Simulation summary

rev-vdW-DF2 run on the reaction Al(N(CH3)2)2Cl* → Al(N(CH3)2)2* + Cl* on Al-terminated NiAl(100) finished: d(Al–Cl) at the transition state for the bond being cleaved = 3.32 Å, magnitude of the TS imaginary frequency with the slab atoms held fixed = 45 1/cm, net atomic Bader charges summed over the adsorbate in the transition state = -1.49 e, zero-point energy correction to the forward activation energy = -0.05 eV
rev-vdW-DF2 run on AlCl3I(ads) → AlCl2I(ads) + Cl(ads) on Al/Cu-terminated θ-CuAl2(101) finished: d(Al–Cl) at the transition state for the bond being cleaved = 2.83 Å, magnitude of the TS imaginary frequency with the slab atoms held fixed = 57 1/cm, net atomic Bader charges summed over the adsorbate in the transition state = -1.14 e, zero-point energy correction to the forward activation energy = 0.00 eV